Fe3Ni in P4/mmm, (111) face
functional: r²SCAN
surface energy per unit area: 2.32 J/m^2

Hf3GeO8 in I-42m, (100) face
functional: r²SCAN
surface energy per unit area: 1.68 J/m^2